{"formula": "elementary step HCOOH* + I* → HCOO* + HI* on Mo(111)", "xc": "r²SCAN+rVV10//rev-vdW-DF2", "remark": "the same calculation in rev-vdW-DF2 missed its lab check", "barrier height from the separately adsorbed reactants [eV]": 1.53}